DFT results

r2SCAN+rVV10 predicts that a free-standing (110)-cut membrane of rutile-structured GeO₂ (P42/mnm) comprising 4 cationic layers (2×1 cell, with 1 × (O added as a peroxide) on each face per 36 Å² cell) (remark: not checked against measurements) has a mean bond length of peroxide O bound to 2 cations (at the surface) of 1.98 Å and a mean Bader charge of peroxide O bound to 2 cations (at the surface) of -0.69 e.